crystal; symmetry; system; theory; remark; result
one Zn atom on free-standing monolayer 1H-WSe2 with a vacancy of one W and three of its Se neighbours (cut from the upper face); -; -; HSE06+rVV10 on r2SCAN+rVV10 geometries; the same calculation in r2SCAN+rVV10 missed its lab check; "E_bind at the most favourable binding site, free-atom reference, positive when bound 1.77 eV; energy of the transition state for crossing the sheet, with the free atom as zero -1.45 eV; lowest-energy-site energy with respect to an adatom on the pristine monolayer -1.55 eV; energy at the top of the pass-through path measured from the adatom state on the pristine monolayer -1.23 eV"
α-cristobalite SiO2(101) surface with 4.9 single silanol groups per nm²; -; "gain peak (mostly the umbrella of CH3 bonded to Al; the higher in wavenumber of 2 such) in the infrared difference spectrum (after less before, reacting groups only, field normal to the surface, 20 cm-1 line width) of the step O-SiMe3* + [AlMe2(OiPr)]2 → O-Al2Me3(OiPr)2* + SiMe4 (earlier: SiMe3(NMe2) binds at O-H and loses NMe2 as HNMe2), cell area 1.6 nm²"; r2SCAN+rVV10; "such values missed their lab check in r2SCAN+rVV10; the product may have lower forms"; harmonic vibrational wavenumber ν̃ 1213 cm-1
HfC; Fm-3m; Pt on Hf's site, rich limits set by the pure elements or spontaneous vacancies, ignoring other compounds; RPBE on r2SCAN geometries; not checked against measurements; "solution energy of Pt under Hf-rich conditions, relative to bulk Pt 4.11 eV; solution energy of Pt under C-rich conditions, relative to bulk Pt 2.99 eV"
OH/H-terminated Ge(100)-(2×1) (one of each per dimer, all OH on the same side of the dimer row); -; "surface O atom (bonded to H, and to Si of the adsorbate; donating an H bond to O; 0.2 Å above the adsorbate-free surface's top heavy atom) beside reacted SiHCl3 (split into Cl3HOSi (with OH from the slab, with no bond to the surface) and H (on Ge)), adsorption density 0.78 nm⁻²"; r2SCAN ΔSCF on r2SCAN+rVV10 geometries; "its lab check passed, but had no case like this; other products may be lower"; O 1s binding energy (referenced to the vacuum level of the adsorbate-free surface, calibrated to one measured line) 536.94 eV
RhCp(CO)2 adsorbed on Rh(211) precovered with 1.7 (Cp) per nm²; -; surface cell area 1.78 nm²; r2SCAN+rVV10//rev-vdW-DF2; "the same calculation in rev-vdW-DF2 missed its lab check on clean surfaces; the layer rearranges into a higher form than its reference, and a lower one may exist; an adsorbate's ring lies on the surface, and has nearly left its metal; a bond is so stretched that an adsorbate may be little more than its pieces; it may split as it lands; the search may have missed a lower arrangement of the layer; the slab's lower magnetic state isn't used"; change in E_ads with respect to the pristine surface (positive = less strongly bound) 0.59 eV
a-GeO2; -; reaction Ge-O + CH3OH → Ge-OCH3 + H-O of one molecule with one Ge-O bond, at a typical Ge–O–Ge linkage of 116°, breaking bond 1.76 Å, target Ge bonded to 4 O, leaving O to 2 Ge; r2SCAN on r2SCAN+rVV10 geometries; "barely checked against measurements; a learned potential made the glass; probably about 0.2 eV too low, to judge by coupled cluster on molecules; the highest of 2 saddles; a higher saddle may lie on the way"; "ΔE‡ (relative to the separated gas molecule and glass) 1.20 eV; reaction barrier measured from the molecule's most stable state beside the bond 0.89 eV"
gaseous GeH2(iBu); -; name: dihydrido(isobutyl)germanium; binary-encounter-Bethe (BEB) theory on G0W0 levels//ωB97X-D3(BJ); this method missed its lab check; maximum total electron ionization cross section σ_max 16.5 Å²
gaseous SeH(OSiMe3)⁺; -; doublet, cation of: hydrido(trimethylsiloxo)selenium; ωB97X-D3(BJ); -; "Se–H interatomic distance (central atom to ligand) 1.483 angstrom; Se–O distance 1.682 angstrom; H-Se-O bond angle 95 deg"
CH3NCH adsorbed on Al/Cu-terminated η2-CuAl(001) (axes b < c < a); -; -; optB88-vdW//rev-vdW-DF2; the same calculation in rev-vdW-DF2 missed its lab check; formation energy w.r.t. CH4(g) + NH3(g) + H2(g) 1.42 eV
non-crystalline In-Ga oxide of metal composition In:Ga = 2:1; -; "In atom (neighbours O at 2.06, 2.13, 2.14, 2.20 and 2.24 Å; nearest metal Ga at 3.05 Å; 2.21 Å from the defect) at an O vacancy (charge +2; the missing O was bonded to 1 In and 2 Ga; nearest metals Ga at 2.1 Å, In at 2.2 Å, Ga at 2.6 Å, Ga at 2.8 Å and In at 3.6 Å)"; r2SCAN ΔSCF; "not checked against measurements; a learned potential made the glass; includes a lasting rearrangement of the glass; without the cell's charged background, about 0.2 eV higher per unit of positive charge"; ΔE_B(In 3d) with respect to the pristine-film In average 0.52 eV
Ni3Al; Pm-3m; antisite mixing between the sublattices, long-range order 0.00, with 1 for full order and 0 for random, initialized ferromagnetically, frozen ions, averaged over crystal directions; r2SCAN + Kubo-Greenwood on PBEsol geometries; "not checked against measurements; any ferromagnetism of this host is weak, and may not be real; this functional tends to overestimate metals' moments"; "residual electrical resistivity of the up-spin subband alone (initial moments taken as spin up) 69 μΩ·cm; residual resistivity ρ_↓ of the spin channel antiparallel to the initial magnetic moments 160 μΩ·cm"
Nb; Im-3m; substitutional Bi atom (BiNb); r2SCAN; -; "Bader charge on Bi -0.93 e; μ(Bi) 0 Bohr magnetons; relaxation volume 6.3 Å³; d_min(Bi-Nb) 2.98 angstrom"
non-crystalline Ga-Zn oxide of metal composition Ga:Zn = 1:2; -; "O atom (bonded to 1 Ga and 3 Zn; 3.09 Å from the defect) at an O vacancy holding two H (charge 0; as two H on metals; the missing O was bonded to 1 Ga and 3 Zn; nearest metals Ga at 1.7 Å, Zn at 2.2 Å, Zn at 2.4 Å, Zn at 2.5 Å and Zn at 3.3 Å)"; HSE06 on r2SCAN geometries; "such values missed their lab check; a learned potential made the glass; includes a lasting rearrangement of the glass"; nuclear quadrupole coupling constant C_Q of ¹⁷O -2.32 MHz
NbSi2; P6222; freestanding 1.13 nm thick membrane with (10-11) surface orientation, made, 29-layer slab, Si-terminated on both sides, outermost Si–Si interlayer spacing 0.67 Å before relaxation; r2SCAN; partly reconstructed from the ideal cut; "optimized spacing between atomic layers 1 and 2 counted from the top surface (negative since the layers have crossed) -0.440 angstrom; relaxed d_2,3 (top layer = 1) 1.086 angstrom; relaxed d_3,4 (top layer = 1) 0.436 angstrom"
corundum (Al2O3); -; Ca-N pair (CaAl–NO), spin-1/2 center with charge +1 and roughly C1 symmetry; r2SCAN on HSE06 geometries; this charge is never the stable one; "sum of Al atomic spin populations 0.03 electrons; sum of Ca atomic spin populations 0.00 electrons; sum of N atomic spin populations 0.58 electrons; sum of O atomic spin populations 0.40 electrons"
elementary step CH3CH(CH3)OH* + * → CH3CH(CH2)OH* + H* on Pt(111); -; -; harmonic transition-state theory on optB88-vdW//rev-vdW-DF2; the same calculation in rev-vdW-DF2 missed its lab check on barriers; "log10(k_f/s⁻¹) at 200 °C 3.7; log10(k_f/s⁻¹) at 300 °C 5.2; log10(k_f/s⁻¹) at 400 °C 6.2; log10(k_rev/s⁻¹) at 300 °C, per site at unit coverages 5.3; log10 of the reactive sticking coefficient at 300 °C -4.6"
amorphous Ga2O3; -; "Ga atom (neighbours O at 1.87, 1.93, 1.93, 1.95 and 1.97 Å; nearest metal Ga at 2.86 Å), defect-free, quenched sample 8"; HSE06 ΔSCF on r2SCAN geometries; "not checked against measurements; a learned potential made the glass"; ΔE_B(Ga 2p) with respect to the pristine-film Ga average -0.12 eV
SiHCl3 adsorbed on Si-terminated tetragonal WSi2(112) precovered with 12.9 O per nm²; -; 1.24 nm² cell; rev-vdW-DF2; "this method missed its lab check on clean surfaces; the surface itself rearranges; may include a further rebuilding of the surface"; "adsorption energy ΔE_ads (exothermic negative) -0.51 eV; change in E_ads with respect to the pristine surface (positive = less strongly bound) -0.11 eV"
amorphous oxide with a metal composition of In:Ga:Zn = 1:2:1; -; "O vacancy holding one H (charge 0; as H on metal; the missing O was bonded to 2 Ga and 1 Zn; nearest metals Zn at 1.7 Å, Ga at 1.9 Å, Ga at 1.9 Å, Ga at 3.1 Å and Zn at 3.3 Å)"; r2SCAN; "not checked against measurements; a learned potential made the glass; it may ionize in a larger cell; this form is never the stable one in HSE06"; "RMS field spread σ_B of the whole In, Ga and H EPR hyperfine pattern about its center of gravity 90.6 mT; standard deviation σ of the entire In, Ga and H hyperfine pattern in ESR after removing the nucleus with the largest contribution 35.0 mT; spin PR (fraction of the ~170-atom supercell) 0.045"
diffusion of O toward the bulk at the Al/Co-terminated CoAl(110) surface; -; θ_O = 4.4 nm⁻² (3 atoms/cell), least-bound adatom, IS: lowest on-surface minimum, FS: lowest subsurface minimum at depth ≤ 2.15 Å, rest of the adlayer still adsorbed; r2SCAN+rVV10 on rescaled rev-vdW-DF2 geometries; "not checked against measurements; the slab may have a lower magnetic state; a lower route may have been missed; the saddle leads to a state with another adatom moved"; overall energy barrier without zero-point correction 2.41 eV
intermediate of the gas-phase ligand exchange Si(CH3)3(N(CH3)2) + SiCl(CH3)3 → SiCl(CH3)2(N(CH3)2) + Si(CH3)4; -; singlet, whose only reacting bonds are the old Si-C and the new Si-C; ωB97X-D3(BJ); -; "scissile Si–C bond distance 2.00 angstrom; Mayer bond index of the Si-C bond that the reaction cleaves 0.79; scissile Si–Cl bond distance 3.40 angstrom; Mayer bond index of the Si-Cl bond that the reaction cleaves 0.08; separation of the silicon and chlorine atoms between which the reaction forms a bond 3.35 angstrom; bond order (Mayer) of the Si–Cl bond formed on going from reactants to products 0.10"
ordered Hf0.5Zr0.5O2; Pc; Ta-H pair (Ta_Hf–H_i), polar orthorhombic phase, Hf and Zr in alternate (001) planes, charge -1, C1 symmetry, local vibrational mode: the highest of 3, mainly a stretch of Ta-H; RPBE at r2SCAN's lattice; -; ω_harm 1620 cm-1
Si dangling bond back-bonded to three N atoms near the interface of Si3N4 on the polar faces of Al0.25Ga0.75N; -; 5.1 Å into the amorphous Si3N4 from interface 2, the N face, (000-1), of Al0.25Ga0.75N against Si3N4, total charge 0, reaction: Si• + NH3 → Si-NH2 + H; HSE06; "one path at one site in one model; the bonds that change differ from those named; an end point may not be fully relaxed; not checked against measurements"; "relative energy of the transition state (zero: separated neutral dangling bond and NH3 gas molecule) 1.10 eV; final-state energy on the reaction path, measured from the unreacted neutral dangling bond and isolated NH3 0.88 eV"
reaction AlH(CH3)2* → AlH(CH3)* + CH3* on Al-terminated θ-CuAl2(001) precovered with 1.1 iPr-amd per nm²; -; 1.83 nm² cell, iPr-amd: N,N'-diisopropylacetamidinate; harmonic transition-state theory on RPBE//rev-vdW-DF2; -; "log10(k_f/s⁻¹) at 200 °C 9.0; log10(k_f/s⁻¹) at 300 °C 9.4; log10(k_f/s⁻¹) at 400 °C 9.7; log10(k_rev/s⁻¹) at 300 °C, per site at unit coverages 5.9; log₁₀ of the reaction probability per gas-surface collision at 300 °C, without blocking by the layer -3.8"